First-principles data

* YRu4Sn6 [I-42m]: r²SCAN unscreened plasma energy of the conduction electrons 1.41 eV, lowest volume plasmon energy Ep 16.03 eV, solar absorptance at zero transmittance 53 %, luminous transmittance of a 10 nm thick film 25 %, width of the photon-energy range with hyperbolic dispersion 0.00 eV, average interband ε₂ between 800 and 2500 nm 16
* CaPd2Au5 [Pbam, orthorhombic]: r²SCAN imaginary part of the interband dielectric function at 0.5 eV 74, imaginary part of the interband dielectric function at 0.75 eV 54, imaginary part of the interband dielectric function at 1 eV 34, imaginary part of the interband dielectric function at 1.25 eV 23, imaginary part of the interband dielectric function at 1.5 eV 20, imaginary part of the interband dielectric function at 2 eV 15
* YScCuAg [P4mm, tetragonal]: r²SCAN principal component of the electric field gradient at the yttrium site -3.59 ×10²¹ V/m², asymmetry parameter of the electric field gradient at Y 0.00, principal component of the electric field gradient at the scandium site 1.34 ×10²¹ V/m², asymmetry parameter of the electric field gradient at Sc 0.00, absolute value of the nuclear quadrupole coupling constant of scandium 7.14 MHz, highest Sc NQR frequency 1.53 MHz
* CsNa2PSe4 [I-42m, tetragonal]: r²SCAN+rVV10 shifted to the HSE06 gap computed energy difference ΔE (absorption onset minus band gap) 0.65 eV, direct absorption onset at α = 10 μm⁻¹ 4.14 eV, optical absorption coefficient for vertical transitions at a wavelength of 589 nm 0.00 per μm, ideal PCE at 0.5 μm absorber thickness (direct transitions only) 2.3 %